DFT results

r2SCAN+U and HSE06 predicts that hexagonal MnInO3 in P6_3cm has an ωLO,max of 738 1/cm.
r2SCAN+rVV10 predicts that TiMoTe3F in P3m1 (remark: without LO-TO splitting) has a highest optical phonon frequency at Γ of 376 1/cm.